SrAuSn2Ge (I4mm) by PET-OMAD-S (machine-learned potential) -> formation energy from the elements -0.48 eV atom⁻¹
Rh2CoAl2 (I4/mmm) by optB86b-vdW (remark: doubtful: it includes the strain energy of another functional's geometry) -> formation energy from the elements -0.42 eV atom⁻¹
Sc2Ag (I4/mmm) by RPA@r2SCAN -> formation energy from the elements -0.13 eV atom⁻¹
Hf2Nb2B3 (C2/m) by DFT (PBEsol) -> formation energy from the elements -0.43 eV atom⁻¹
Co3Al2Se6 (R3) by AM05 (remark: doubtful: it includes the strain energy of another functional's geometry) -> formation energy from the elements -0.17 eV atom⁻¹
MgLa3O (Pm-3m) by rSCAN (remark: doubtful: it includes the strain energy of another functional's geometry) -> formation energy from the elements -1.34 eV atom⁻¹
LaPt2Zn2 (P4/mmm) by DFT (PBEsol) -> formation energy from the elements -0.77 eV atom⁻¹
Zr2PtSiGe (I4/m) by hybrid DFT (HSE06) -> formation energy from the elements -1.06 eV atom⁻¹
ScRu2Co (P4/mmm) by vdW-DF2 -> formation energy from the elements -0.16 eV atom⁻¹
Y6Rh2Al5ZnGe4 (Amm2) by SevenNet-l3i5 (machine-learned potential) -> formation energy from the elements -0.89 eV atom⁻¹
MgTlO6Br (P312) by SevenNet-0 (machine-learned potential) -> formation energy from the elements -0.52 eV atom⁻¹
Cs2Ba2PAs (P4mm) by DFT (r2SCAN) -> formation energy from the elements -0.91 eV atom⁻¹
Nb2Sn (I4/mmm) by RPA@r2SCAN -> formation energy from the elements -0.25 eV atom⁻¹
AgAuGa2Se4 (Aem2) by PET-MAD-S 1.6 (machine-learned potential) -> formation energy from the elements -0.42 eV atom⁻¹
PTlF6 (R-3) by DFT (r2SCAN) -> formation energy from the elements -2.65 eV atom⁻¹
C6H9AlF3NO (P21/c) by r2SCAN+D3(BJ) -> formation energy from the elements -0.87 eV atom⁻¹
Pd3FePt4 (P4/mmm) by PET-OMat-S (machine-learned potential) -> formation energy from the elements -0.12 eV atom⁻¹
Sr2CoVO6 (Fm-3m) by DFT-LDA -> formation energy from the elements -2.74 eV atom⁻¹
Li2TiI6 (P-31m) by vdW-DF-C09 -> formation energy from the elements -1.60 eV atom⁻¹
SrPb2Te2Se (Immm) by DFT (r2SCAN) -> formation energy from the elements -1.07 eV atom⁻¹
Y3IrCuNiAl3 (P-62m) by DFT (r2SCAN) -> formation energy from the elements -0.69 eV atom⁻¹
Sn2ZrS3Te3 (P3m1) by SCAN (remark: doubtful: it includes the strain energy of another functional's geometry) -> formation energy from the elements -0.58 eV atom⁻¹
LaSc3O6 (Imm2) by MACE-MPA-0+D3(BJ) (machine-learned potential) -> formation energy from the elements -3.68 eV atom⁻¹
CsKSF6 (P312) by PBEsol+D3(BJ) -> formation energy from the elements -2.18 eV atom⁻¹